Computed values

When orthorhombic TlCrO2Cl2 (space group Pmm2) (ferromagnetic (001) planes stacked antiferromagnetically) is calculated with PBE0, the net spin moment is 0.0 μ_B/atom.
We ran PBEsol on ZnAl2SnO6 (space group R3) (R3 order with 46% unlike pairs) and found that its configurational energy relative to the ordered R3 structure containing 100% unlike pairs is -20.13 meV atom⁻¹.
When InAl2As2Sb (space group Cm) is calculated with HSE06, the calculated bandgap energy is 1.5 eV.
When zincblende beryllium selenide (space group F-43m) (biaxial ε∥ = -2%, (111) plane) is calculated with TASK, the calculated bandgap energy is 3.7 eV. Measurements on unstrained BeSe (F-43m) find a band gap of 4.0 eV.